First-principles data

Calculations on HfPb2 [Cmcm] with r2SCAN+SOC yield a V/N of 24.9 Å³ per atom. With DFT (PBEsol), we obtain for cubic Ba2AlTaO6 (barium aluminum tantalum oxide) [Fm-3m] a static relative permittivity of 22.9. With DFT (r2SCAN), we obtain for tetragonal RhPt3Zn4 intermetallic [P4/mmm] (remark: without LO-TO splitting) a maximum zone-center phonon frequency (no LO-TO splitting) of 232 cm^-1. With DFT (r2SCAN), we obtain for VTa2 [P-3m1] a calculated density of 13.77 g cm⁻³, a ⟨d_NN⟩ of 2.746 Å, a length of lattice vector a of 4.509 Å, a c lattice constant of 2.827 Å and an average of the 8 shortest interatomic distances from the Ta site of 2.793 Å. With DFT (r2SCAN), we obtain for cubic CrGe (chromium germanide) [P213] (biaxially strained by +1.5% in the (001) plane) a density of states within about 0.2 eV of the Fermi energy of 0.493 states/eV per atom, a spin polarization near the Fermi level of -56.11 %, a largest on-site spin moment of 2.087 μB, an E(ε) − E(0) of 5.364 meV atom⁻¹ and an average of the two in-plane principal stresses (tension taken as positive) of 4.159 GPa. Calculations on tetragonal CuAl intermetallic [P4/mmm] with DFT (PBEsol) yield a calculated density of 5.777 g cm⁻³, a ⟨d_NN⟩ of 2.572 Å, a length of lattice vector a of 3.066 Å, a c lattice constant of 2.769 Å and an average of the 8 shortest interatomic distances from the Cu site of 2.572 Å. In the lab, CuAl (η, C2/m) shows a density of 5.31 g/cm³. With WC, we obtain for tetragonal Ti2Co3NiAl6 intermetallic [I4mm] (at 6 GPa) a density of states within about 0.4 eV of the Fermi energy of 0.610 states/eV per atom. Calculations on trigonal ordered ZrS1.5Te0.5 [P3m1] (constrained to the Pt2S3Te lattice) with rVV10 yield a density of states within about 0.2 eV of the Fermi energy of 0.231 states/eV per atom.